1. ordered GeS0.4Se0.4Te0.2 (Cm), (010) surface, 5.9 Å film: r²SCAN (remark: doubtful: it includes the strain energy of another functional's geometry) E_surf 0.30 J m⁻²
2. B11 AuTi: rev-vdW-DF2 density of electronic states g(E) within roughly 0.4 eV on either side of the Fermi level 0.610 states/eV per atom